Calculated properties

- TiTaAgC (space group R3m): DFT-LDA density of states within about 0.2 eV of the Fermi level 0.569 states/eV per atom, mean Fermi velocity 1.885 10⁵ m/s
- ordered Mg0.5Cd0.5PtIn (space group P-4m2), -2% biaxial strain parallel to (001): r2SCAN+SOC density of states within about 0.2 eV of the Fermi level 0.400 states/eV per atom
- Ca2La4CoNi3 (space group Cm), biaxially strained by +2% in the (001) plane, cell otherwise fixed: r2SCAN meta-GGA density of states within about 0.2 eV of the Fermi level 0.853 states/eV per atom, energy relative to the unstrained cell 6.614 meV/atom, mean in-plane stress, positive in tension 1.868 GPa
- CoCuAl2 (space group Imm2): DFT-LDA density of states within about 0.2 eV of the Fermi level 0.341 states/eV per atom, mean Fermi velocity 4.962 10⁵ m/s